With r2SCAN, we obtain for monoclinic AgBiO₃ in C2/m, no. 12 a bulk modulus B0 of 82 GPa.
With LDA, we obtain for Ac2SH4 in R-3m a bulk modulus B0 of 74 GPa.
Calculations on cubic ordered Ta₀.₅Nb₀.₅V₂ in F4̄3m, no. 216 with HSE06 yield a bulk modulus B0 of 216 GPa.
With PBEsol, we obtain for SrPd5 in P6/mmm a bulk modulus B0 of 130 GPa.
With HSE06+D3(BJ), we obtain for trigonal Ti₂PtS₃Se₃ in P3m1, no. 156 a bulk modulus B0 of 52 GPa.
Calculations on orthorhombic PtSiS in Pca2₁, no. 29 with SevenNet-0+D3(BJ) (machine-learned potential) yield a bulk modulus B0 of 167 GPa.
With MACE-MPA-0 (machine-learned potential), we obtain for HfV2CN2 in I4mm a bulk modulus B0 of 261 GPa.
Calculations on HgZn7Se8 in P3m1 with PET-MAD-S 1.6 (machine-learned potential) yield a bulk modulus B0 of 58 GPa.
Calculations on trigonal TiNbSnC in P3̄m1, no. 164 with PET-OMat-S (machine-learned potential) yield a bulk modulus B0 of 142 GPa.
With PBEsol, we obtain for trigonal ordered Mg₀.₅Hg₀.₂₅Zn₀.₂₅S in P3m1, no. 156 a bulk modulus B0 of 62 GPa.
With SG4, we obtain for monoclinic Ag₂HgSnSTe₃ in Cm, no. 8 a bulk modulus B0 of 39 GPa.
With PBEsol, we obtain for orthorhombic PtCu₂Al₃ in Cmmm, no. 65 a bulk modulus B0 of 155 GPa.